formula, symmetry, method, result
Mg2Pd8Zn, P4/mmm, optPBE-vdW, elastic stiffness constant C33 132.5 GPa; elastic stiffness constant C44 55.28 GPa; Poisson's ratio from the Hill-averaged bulk and shear moduli 0.381
ilmenite-type ZnGeO3, R-3, PBEsol, "elastic stiffness constant C33 264.6 GPa; elastic stiffness constant C44 26.43 GPa; Poisson's ratio from the Hill-averaged bulk and shear moduli 0.363; longitudinal wave velocity of the polycrystalline aggregate 6.474 km s⁻¹; speed of sound (shear waves, polycrystal) 3.006 km s⁻¹; Debye characteristic temperature from elastic data 468.8 K"
Ba1 P1 Pd1, #109, PBEsol, "elastic stiffness constant C33 137.5 GPa; elastic stiffness constant C44 33.66 GPa; Poisson's ratio from the Hill-averaged bulk and shear moduli 0.319; longitudinal wave velocity of the polycrystalline aggregate 4.251 km s⁻¹; speed of sound (shear waves, polycrystal) 2.192 km s⁻¹; Debye characteristic temperature from elastic data 256.6 K"
C4 Ti2 V1 W1, #160, PBEsol, "elastic stiffness constant C33 543.0 GPa; elastic stiffness constant C44 230.6 GPa; Poisson's ratio from the Hill-averaged bulk and shear moduli 0.223; longitudinal wave velocity of the polycrystalline aggregate 8.535 km s⁻¹; speed of sound (shear waves, polycrystal) 5.097 km s⁻¹; Debye characteristic temperature from elastic data 788.1 K"